Calculated properties

pristine MgO(100), Si atom (bonded to H and 3 Cl, and to O of the surface) of intact adsorbed SiHCl3, coverage 0.71 per nm²; r2SCAN on r2SCAN+rVV10 geometries (remark: a bond of the surface opens); ground-state partial charge on Si from Bader analysis 2.85 e; final-state Bader charge of Si, including the core-hole charge 2.24 e; increase in the adsorbate's Bader electron population with the core hole (an overestimate of the charge transfer) 0.29
H transfer from adsorbed SiH3CH3 to the surface, leaving adsorbed SiH2CH3, on Si-terminated C54-TiSi2(111) already bearing 3.7 N(CH3)2 per square nanometer, 1.36 nm² cell; r2SCAN+rVV10//rev-vdW-DF2 (remark: not checked against measurements); reaction energy at infinite separation of the adsorbed species -0.22 eV
nitrogen in-diffusion at Ru(10-11), 1.5 N atoms/nm², from its most stable site up to 2.15 Å deep to that 2.15 to 4.3 Å deep; BEEF-vdW on rescaled rev-vdW-DF2 geometries (remark: the same calculation in rev-vdW-DF2 missed its lab check); overall electronic energy barrier (w/o ZPVE) 1.74 eV
aqueous equilibrium [TaO(OH)4(H2O)]⁻ + C6H5NO2 ⇌ [TaO(C6H4NO2)(OH)3]⁻ + 2 H2O, ligand, in any protonation state: picolinate; r2SCAN-D4/SMD//B3LYP-D4 with 12 explicit outer waters (remark: not checked against measurements, and ωB97M-V/SMD's mean absolute error on binding constants is 2.5 log units); decimal logarithm of the equilibrium constant K at 25 °C 4.9
protonolysis reaction SiBr3Cl(g) + HCl(g) → SiBr2Cl2(g) + HBr(g); ωB97X-D3(BJ); newly formed Si–Cl bond distance in product 1 2.02 angstrom; MBO of the newly formed Si–Cl bond in product 1 1.26; Hirshfeld charge q(Si) in the first product 0.30 e; H-Br distance (new bond, second product) 1.42 angstrom; second-product Mayer bond order for the newly created H–Br bond 0.99
bare wurtzite ZnO(10-10), ordered monolayer of the phosphonic acid C2H7O3P (R-PO(OH)2 → RPO3H* + H*, R = ethyl, H* on a surface anion), 2.98 molecules per nm², 1 per cell; rev-vdW-DF2 (remark: not checked against measurements); SAM formation energy per molecule vs the unfunctionalized surface and gas-phase precursor (negative if exothermic) -3.43 eV; energy change per unit area on reaction of the gas with the uncoated surface (negative if energy is released) -10.2 eV/nm²
5-coordinated surface site of GaF3 (01-12), reaction Ga* + 3 F* + NH3(g) → Ga vacancy + GaF2(NH2)(g) + HF(g) at a top Ga atom (originally bonded to 5 F), 2.01 nm² cell; rev-vdW-DF2//r2SCAN+rVV10 (remark: r2SCAN+rVV10 missed its lab check on which materials etch); overall energy of reaction per atom etched 3.96 eV
amorphous indium-zinc oxide (1:1 In:Zn), In atom (bonded to 6 O; 3.89 Å from the defect) at an O vacancy with one H 2.0 Å away (charge -1; as H on metal; the missing O was bonded to 1 In and 3 Zn; the metals nearest to the vacant site are In at 1.6 Å, Zn at 1.9 Å, Zn at 2.1 Å, Zn at 2.6 Å and Zn at 3.3 Å); r2SCAN (remark: not checked against measurements; a learned potential made the glass; it may ionize in a larger cell; metals trap two of the electrons, and in HSE06 such forms are almost never as stable as charge +1; without the cell's charged background, about 0.2 eV higher per unit of positive charge; with the core hole its sign may differ); In 1s binding energy shift without final-state effects, relative to the In average in the defect-free film -0.47 eV; In 1s binding energy shift in the initial-state approximation, relative to the same atom without the defect -0.09 eV
a single Mn adatom on W(211); PBEsol (remark: the same calculation in r2SCAN+rVV10 missed its lab check on barriers; the search for paths was incomplete; a saddle lies slightly off the traced path); hopping barrier along the easiest diffusion direction 0.469 eV; hopping diffusion barrier E_hop along the next-easiest direction after the easiest 1.576 eV; E_exch, barrier for swapping with a top-layer atom 1.915 eV
amorphous In-Ga-Zn oxide (In:Ga:Zn = 5:1:3), O atom (bonded to 2 In and 2 Zn; 2.82 Å from the defect) at an O vacancy holding one H (charge -1; as H on metal; the missing O was bonded to 2 In and 2 Zn; nearest metals Zn at 1.7 Å, Zn at 2.0 Å, In at 2.3 Å, In at 2.4 Å and Ga at 3.5 Å); r2SCAN (remark: not checked against measurements; a learned potential made the glass; it may ionize in a larger cell; metals trap two of the electrons, and in HSE06 such forms are almost never as stable as charge +1; without the cell's charged background, about 0.2 eV higher per unit of positive charge; with the core hole its sign may differ); O 1s binding energy shift without final-state effects, relative to the O average in the defect-free film 0.04 eV; O 1s binding energy shift in the initial-state approximation, relative to the same atom without the defect 0.13 eV
the aqueous cleavage of the Si-C bond of Si(OH)F2-CH3 (a cluster model of a low-k organosilicate) by HF with H3O⁺, 3 further explicit waters, etchant at 1 mol/L, its parts already together, associative path; DLPNO-CCSD(T)/CBS//B3LYP-D4 plus ωB97M-V/SMD solvation (remark: this method missed its lab check); reactant-complex free energy at 25 °C, referenced to the free reactants 25.6 kJ mol⁻¹; G_rel of the Si–F bond-forming, H-transfer transition state TS1 (25 °C, zero at separated reactants) 54.5 kJ mol⁻¹; G_rel of the intermediate (adduct, 25 °C, separated reactants as reference) 46.6 kJ mol⁻¹; relative free energy of the second TS (reference: separated reactants), Si–O bond forming and Si–C bond breaking with transfer of H, 25 °C 155.0 kJ mol⁻¹; ΔG(separated reactants → product complex) at 25 °C -69.4 kJ mol⁻¹
amorphous gallium-zinc oxide (2:1 Ga:Zn), O atom (bonded to 2 Ga and 1 Zn; 2.77 Å from the defect) at an O vacancy holding one H (charge +1; as H on metal; the missing O was bonded to 3 Ga; nearest metals Ga at 1.8 Å, Ga at 1.9 Å, Ga at 2.9 Å, Ga at 3.5 Å and Zn at 3.5 Å); LAK on r2SCAN geometries (remark: such values missed their lab check; a learned potential made the glass); oxygen-17 quadrupolar coupling C_Q 4.51 MHz
second transition state in the aqueous cleavage of the Si-Si bond of SiF3-SiF3 (a cluster model of silicon) by F⁻, 3 further explicit waters, etchant at 1 mol/L, associative path; at this point: Si-F forms and 3 H transfers; B3LYP-D4/C-PCM; Si–Si distance to the leaving group 2.350 angstrom; imaginary frequency (absolute value) 188 cm^-1; interatomic distance r(Si-F) for the developing bond 2.262 angstrom; angle between the forming bond and the leaving-group bond 72 degrees
Al(001)/P4mm-PbTiO3(001)/Al(001) junction in short circuit, 16 cation planes thick, ending in TiO2 below and PbO above, fcc Al strained to fit the film, abrupt single-domain model, polarized toward the top interface; r2SCAN+rVV10 (remark: not checked against measurements); through-thickness strain in the middle of the film relative to bulk strained to the same in-plane lattice 1.1 %; average out-of-plane polar cation–anion displacement in the bulk 0.41 angstrom
clean 4H-SiC (11-20), C atom (bonded to 3 H and Si; one of 3 alike) of intact adsorbed SiMe3Cl, coverage 0.93 per nm²; r2SCAN ΔSCF on r2SCAN+rVV10 geometries (remark: not checked against measurements; at best metastable, as a reacted form is lower); C 1s binding energy shift relative to C bonded to 3 H and one Si in gas-phase SiMe3Cl 0.04 eV; ΔBE_initial(C 1s) vs. C bonded to 3 H and Si in gas-phase SiMe3Cl 1.29 eV; final-state effect in the C 1s core-level binding energy shift with respect to C coordinated to 3 H and Si in gas-phase TMCS -1.25 eV
one Sc atom dissolved in the fluorosilicate dielectric (SiOF) with 7% F, charge +2, Fermi level at mid-gap, mean over cells' lowest sites; DD-PBE0 on r2SCAN geometries (remark: not checked against measurements; the glass is a bond-switching model); solution energy relative to a free Sc atom -4.81 eV
amorphous mixed oxide of indium, gallium and zinc in the atomic proportions 1:4:1, Zn atom (bonded to 4 O; 2.76 Å from the defect) at an O vacancy holding two H (charge +2; as one H on metal and a hydroxyl; the missing O was bonded to 1 In, 1 Ga and 1 Zn; nearest metals Ga at 2.1 Å, Zn at 2.2 Å, In at 2.7 Å, Ga at 2.8 Å and Zn at 3.1 Å); HSE06 on r2SCAN geometries (remark: such values missed their lab check; a learned potential made the glass); ⁶⁷Zn quadrupole coupling C_Q (eQV_zz/h) 31.2 MHz
Ga substituting for Al near the a-Al2O3/a-In3GaZn2O8 interface, 1.2 Å into the amorphous Al2O3 from interface 2, at a site bonded to 4 O; HSE06 (remark: one site in one model); total spin magnetic moment (q = 0) 0.00 μB; d(Ga–O), shortest bond of the Ga atom, q = 0 1.813 angstrom; intrinsic atomic orbital (IAO) partial charge of Ga in charge state 0 1.13 e
C dangling bond (backed by three C, a C on a Si site of the top layer) with added S near the interface of SiO2 on the polar faces of 4H-SiC (model 4), 1.1 Å into the 4H-SiC from interface 1, the Si face, (0001), of 4H-SiC against SiO2; HSE06 (remark: one site in one model; its depth differs with its charge; this method missed its lab check); A_iso(33S) of the atom with the highest spin population, q = +1 13.8 MHz
Ir [Fm-3m], F randomly substituted for Ir, 5.8 per 100 lattice sites; PBEsol (remark: many defects may have changed form on relaxing); atomic RMSD from ideal lattice sites 0.17 angstrom; largest principal strain against the perfect crystal at equal volume, in any cell, uncertain by up to 2 points 0.2 %
CaF2 [Fm-3m], interstitial F, net spin 1 μB at charge 0 and 0 μB at charge -1; DD-r2SCAN (remark: from an extrapolated curve; such barriers missed their lab check, and real ones can be far lower); classical hole capture barrier at charge -1 from the configuration coordinate diagram 0.43 eV
an extra Ir atom in porous organosilicate glass (SiCOH) with two methyl groups to three Si, charge -1, mean over cells' lowest sites; r2SCAN (remark: this method missed its lab check; the glass is a bond-switching model); NN distance around Ir 1.64 angstrom
rhombohedral Bi2Se3 [R-3m], substitutional Ag impurity at the Bi site (AgBi); HSE06 + a hydrogenic model with r2SCAN's band mass (remark: spin-orbit coupling matters here, and is left out; less sure for a partly filled d or f shell; this method missed its lab check); (0/−) CTL above the VBM 0.00 eV; (0/−) CTL below the CBM 0.84 eV; (−/2−) CTL above the VBM 0.00 eV; (−/2−) CTL below the CBM 0.84 eV
near-interfacial V_Si center in a Si2N2O-on-Si(001) stack, 2.3 Å into the Si from interface 1, at a site bonded to 4 Si; TASK (remark: one site in one model; a metastable level in HSE06; a nearby site is lower; a lower state of another sort isn't counted; not converged with the cell's size; the same calculation in HSE06 missed its lab check); ε(-1/-2) − E_VBM, Si 0.99 eV